Simulation summary

compound  symmetry  case  functional  result
W<sub>2</sub>MoVTe<sub>8</sub>  P3m1  neutral vanadium-on-tungsten antisite (site 1 of 2), 36-site supercell  PBEsol+DMFT  maximum long-time d-shell magnetic moment in the paramagnetic phase 0.786 μB; largest unscreened (instantaneous) d-shell local moment 2.021 μB
Hf<sub>2</sub>ZrVN<sub>4</sub>  R3m  -  PBEsol+DMFT  maximum long-time d-shell magnetic moment in the paramagnetic phase 1.878 μB; largest unscreened (instantaneous) d-shell local moment 2.392 μB
WCo<sub>5</sub>PtAl  Amm2  -  PBEsol+DMFT  maximum long-time d-shell magnetic moment in the paramagnetic phase 0.598 μB; largest unscreened (instantaneous) d-shell local moment 1.563 μB; quasiparticle mass renormalization 1.712
ZrMn<sub>4</sub>In  F-43m  tungsten at the zirconium position (W<sub>Zr</sub>), 1 out of 4  PBEsol+DMFT  maximum long-time d-shell magnetic moment in the paramagnetic phase 2.408 μB; largest unscreened (instantaneous) d-shell local moment 2.970 μB
(010) Hf<sub>2</sub>NbAl surface  Cmcm  4.9 Å thick layer  PBEsol+DMFT  maximum long-time d-shell magnetic moment in the paramagnetic phase 0.075 μB; largest unscreened (instantaneous) d-shell local moment 1.756 μB; quasiparticle mass renormalization 1.033
Mn<sub>2</sub>Co<sub>4</sub>PbSb  P4/mmm  -  PBEsol+DMFT  maximum long-time d-shell magnetic moment in the paramagnetic phase 3.645 μB; largest unscreened (instantaneous) d-shell local moment 3.773 μB
Sc<sub>2</sub>V<sub>2</sub>GeSi  P4mm  hafnium at the scandium position (Hf<sub>Sc</sub>) (5-fold site), with 25% hafnium  PBEsol+DMFT  maximum long-time d-shell magnetic moment in the paramagnetic phase 0.264 μB; largest unscreened (instantaneous) d-shell local moment 1.878 μB
CoPt<sub>3</sub>  Pm-3m  titanium at the cobalt position (Ti<sub>Co</sub>), 1 out of 8  PBEsol+DMFT  maximum long-time d-shell magnetic moment in the paramagnetic phase 1.696 μB; largest unscreened (instantaneous) d-shell local moment 1.936 μB
HfNbMnCo  F-43m  (110) surface, 6.5 Å film  PBEsol+DMFT  maximum long-time d-shell magnetic moment in the paramagnetic phase 2.448 μB; largest unscreened (instantaneous) d-shell local moment 2.943 μB
(11-20) PtNi<sub>2</sub>Cu<sub>3</sub> surface  P-6m2  5.2 Å thick layer  PBEsol+DMFT  maximum long-time d-shell magnetic moment in the paramagnetic phase 0.694 μB; largest unscreened (instantaneous) d-shell local moment 1.022 μB; quasiparticle mass renormalization 2.333
TiSbTe  C2/m  neutral vacancy on the antimony sublattice (V<sub>Sb</sub>), 30-site supercell  PBEsol+DMFT  maximum long-time d-shell magnetic moment in the paramagnetic phase 0.159 μB; largest unscreened (instantaneous) d-shell local moment 1.638 μB
MgTaRuCo  F-43m  neutral cobalt-on-magnesium antisite (Co<sub>Mg</sub>), 32-site supercell  PBEsol+DMFT  maximum long-time d-shell magnetic moment in the paramagnetic phase 1.635 μB; largest unscreened (instantaneous) d-shell local moment 1.903 μB
V<sub>2</sub>TiMoS<sub>8</sub>  Pmm2  neutral vacancy on the sulfur sublattice (v<sub>S</sub>) (next to 2 Ti and 1 V), 24-site supercell  PBEsol+DMFT  maximum long-time d-shell magnetic moment in the paramagnetic phase 0.479 μB; largest unscreened (instantaneous) d-shell local moment 1.841 μB
V<sub>2</sub>Ru<sub>4</sub>GaSi  P4<sub>2</sub>/mmc  -  PBEsol+DMFT  maximum long-time d-shell magnetic moment in the paramagnetic phase 0.317 μB; largest unscreened (instantaneous) d-shell local moment 1.806 μB; quasiparticle mass renormalization 1.300
Y2Ni2Sn  -  (100) film, about 7 Å thick (on the ordered crystal's own axes), with Pt for the outermost Ni  PBEsol+DMFT  maximum long-time d-shell magnetic moment in the paramagnetic phase 0.042 μB; largest unscreened (instantaneous) d-shell local moment 0.998 μB; quasiparticle mass renormalization 1.062
(010) Y<sub>2</sub>CoSi<sub>2</sub> surface  C2/m  4.1 Å thick layer  PBEsol+DMFT  maximum long-time d-shell magnetic moment in the paramagnetic phase 0.321 μB; largest unscreened (instantaneous) d-shell local moment 1.439 μB; quasiparticle mass renormalization 1.164
CoPt  P2<sub>1</sub>/m  -  PBEsol+DMFT  maximum long-time d-shell magnetic moment in the paramagnetic phase 1.287 μB; largest unscreened (instantaneous) d-shell local moment 1.797 μB; quasiparticle mass renormalization 2.721
(100) Ru<sub>2</sub>Ir<sub>3</sub>Co<sub>2</sub> surface  C2/m  13.0 Å thick layer  PBEsol+DMFT  maximum long-time d-shell magnetic moment in the paramagnetic phase 1.144 μB; largest unscreened (instantaneous) d-shell local moment 1.770 μB; quasiparticle mass renormalization 1.764
CrNi<sub>5</sub>P  P4/mmm  arsenic at the phosphorus position (As<sub>P</sub>), 1 out of 4  PBEsol+DMFT  maximum long-time d-shell magnetic moment in the paramagnetic phase 3.270 μB; largest unscreened (instantaneous) d-shell local moment 3.587 μB
CoAg<sub>2</sub>Al<sub>2</sub>  R3m  nickel at the cobalt position (Ni<sub>Co</sub>), 1 out of 7  PBEsol+DMFT  maximum long-time d-shell magnetic moment in the paramagnetic phase 0.604 μB; largest unscreened (instantaneous) d-shell local moment 1.512 μB
PtPd<sub>5</sub>As  P4/mmm  -  PBEsol+DMFT  maximum long-time d-shell magnetic moment in the paramagnetic phase 0.046 μB; largest unscreened (instantaneous) d-shell local moment 0.740 μB
Heusler Co<sub>2</sub>FeSi  -  tin at the silicon position (Sn<sub>Si</sub>), 1 out of 8  PBEsol+DMFT  maximum long-time d-shell magnetic moment in the paramagnetic phase 2.526 μB; largest unscreened (instantaneous) d-shell local moment 2.727 μB
Ti<sub>4</sub>CrC<sub>2</sub>N<sub>3</sub>  R3m  fluorine at the nitrogen position (F<sub>N</sub>) (site 1 of 3), 1 out of 12  PBEsol+DMFT  maximum long-time d-shell magnetic moment in the paramagnetic phase 2.481 μB; largest unscreened (instantaneous) d-shell local moment 2.808 μB
HfCoNiGa  F-43m  aluminum at the gallium position (Al<sub>Ga</sub>), 1 out of 8  PBEsol+DMFT  maximum long-time d-shell magnetic moment in the paramagnetic phase 0.504 μB; largest unscreened (instantaneous) d-shell local moment 1.464 μB